rev-vdW-DF2 run on elimination of one CH3CH(CH2)CH3 ligand from surface-bound Al(CH3CH(CH2)CH3)2(cyclopentadienyl), leaving Al(CH3CH(CH2)CH3)(cyclopentadienyl)* and CH3CH(CH2)CH3* on the Al-terminated (10-11) face of Ni2Al3 (remark: this method puts whole depositions too far uphill; an adsorbate's ring lies on the surface, and has nearly left its metal) finished: reaction energy (each species adsorbed separately) = -0.32 eV
ωB97M-V//r²SCAN+rVV10 run on MgF2 (110) surface, reaction Mg(OiPr)2* → Mg vacancy + Mg(OiPr)2(g) at a top Mg atom (originally bonded to 5 F), periodic surface cell, 1.58 nm² in area (remark: not checked against measurements; a state may be metastable) finished: desorption energy of the etch product = 5.82 eV
r²SCAN on HSE06 geometries run on zircon-type hafnium(IV) silicate, Co-on-Hf substitution (CoHf), charge -2, spin 3/2, about Cs symmetry, nucleus: Co with 6 O at 2.05 to 2.33 Å, part of the defect and with the most spin finished: net spin on the atom (in its Voronoi cell) = 2.761 electrons
rev-vdW-DF2//r²SCAN+rVV10 run on clean GaP(110) surface, reaction PH2C(CH3)3(g) → PHC(CH3)3* + H* (dissociative adsorption; PHC(CH3)3 goes to the Ga atom and H to the P atom) at two bonded surface atoms (bare Ga and bare P), simulation box cross-sectional area: 1.25 nm2 (remark: not checked against measurements) finished: adsorption energy before reaction (negative if bound) = -1.14 eV, reaction energy (from the separated reactants to the product) = -0.84 eV